First-principles data

CsSnH$_2$Br (Cm) was studied in SOGGA, where its calculated band gap equals 1.4 eV.
LiInTe$_2$ (P$\bar{3}$m1) (-1.5% uniaxial strain along [11-20]) was studied in HSE, where its calculated band gap equals 0.6 eV. Experiment gives unstrained LiInTe2 (tetragonal, I-42d) a band gap of 1.5 eV (direct).
Within DFT-LDA, LuSc3O6 (R-3) is found to have a calculated band gap of 3.9 eV.
ZrSiC$_2$ (P3m1) was studied in revTPSS, where its calculated band gap equals 0.9 eV.